PBEsol+DMFT run on Mn3Si (space group P4/mmm), Ge substituting for Si, 1 in 8 finished: maximum long-time d-shell magnetic moment in the paramagnetic phase = 1.912 μB, maximum short-time (τ = 0) d-shell moment = 2.554 μB
PBEsol+DMFT run on TiTaMo4 (space group Cmmm), neutral Mo vacancy (site 2 of 2), 36-atom cell finished: maximum long-time d-shell magnetic moment in the paramagnetic phase = 0.110 μB, maximum short-time (τ = 0) d-shell moment = 1.768 μB
hybrid DFT (HSE06) run on ordered Mg0.125Zn0.875O (space group R3m), Co atom occupying a Zn lattice site (CoZn) (site 4 of 7), 1/21 substitution (remark: doubtful: it includes the strain energy of another functional's geometry) finished: substitution energy E_sub = -0.10 eV
DFT (r2SCAN) run on Ga2Se2Te (space group I41md), Pd atom occupying a Ga lattice site (PdGa), 1/12 substitution finished: cell spin magnetic moment = 1 μB, largest local spin magnetic moment μ_spin = 0.455 μB
DFT (r2SCAN) run on Co3AgCu2 (space group Cm), Ru atom occupying a Co lattice site (RuCo) (next to 4 Ag, 5 Co and 3 Cu), 1/18 substitution finished: density of states within about 0.4 eV of the Fermi energy = 0.664 states/eV per atom, degree of spin polarisation around EF = -57.84 %, cell spin magnetic moment = 33.09 μB, largest local spin magnetic moment μ_spin = 2.024 μB
DFT-PBEsol run on Ca2CuFeO3S, (100) thin film, t ≈ 8 Å, outermost Fe atoms replaced with Mn finished: avg. NN distance rNN = 2.069 Å, thickness t measured between outermost atomic centres = 6.153 Å, shortest interatomic distance between a substituted site and the remainder of the film = 1.795 Å
MGGAC run on NbRhAu (space group I4mm), (110) surface, 9.5 Å film finished: vacuum work function = 4.88 eV
hybrid DFT (HSE06) run on BaSrZrMnO6 (space group F-43m) (remark: not the ground state) finished: crystallographic density Dx = 6.126 g/cm^3, avg. NN distance rNN = 2.107 Å, a-axis length = 7.971 Å, average distance from Sr to its 12 nearest neighbors = 2.820 Å, average distance from Ba to its 12 nearest neighbors = 2.820 Å
HLE16 run on monoclinic zinc tungstate, P atom occupying a Zn lattice site (PZn), 1/8 substitution finished: calculated widest band gap in the vicinity of the Fermi level = 1.449 eV, calculated E_LUMO − E_HOMO = 0.605 eV
DFT-PBEsol run on (10-10) Y2CuAl3 surface (space group P63/mmc), 9.5 Å slab finished: density of states within about 0.2 eV of the Fermi energy = 0.793 states/eV per atom
hybrid DFT (HSE06) run on La2ScPt2 (space group P4/mbm), Zn atom occupying a Pt lattice site (ZnPt), 1/12 substitution finished: density of states within about 0.4 eV of the Fermi energy = 0.836 states/eV per atom
DFT-PBEsol run on Cs2PbCl2At2 (space group I4/mmm), neutral Cl vacancy (VCl), supercell of 35 atoms finished: cell spin magnetic moment = 1 μB, largest local spin magnetic moment μ_spin = 0.127 μB
optPBE-vdW run on karrooite (magnesium dititanate), In atom occupying a Ti lattice site (InTi), 1/12 substitution (remark: doubtful: it includes the strain energy of another functional's geometry) finished: substitution energy E_sub = 7.38 eV
DFT (LDA) run on CoGaGe (space group Pnma), As substituting for Ge, 25% As finished: density of states within about 0.4 eV of the Fermi energy = 0.571 states/eV per atom
DFT-PBEsol run on CrIrNi (space group P21/m) (remark: without LO-TO splitting) finished: highest optical phonon frequency at Γ = 296 cm⁻¹
WC run on (010) NaO2Br surface (space group P21/c), 17.0 Å slab (remark: doubtful: it includes the strain energy of another functional's geometry) finished: specific surface energy = 0.20 J m-2